Computed values

| formula | space group | theory | V/N [Å3/atom] |
|---|---|---|---|
| NaLiLuSbS<sub>4</sub> | P2/m | PET-OMAD-S (machine-learned potential) | 20.6 |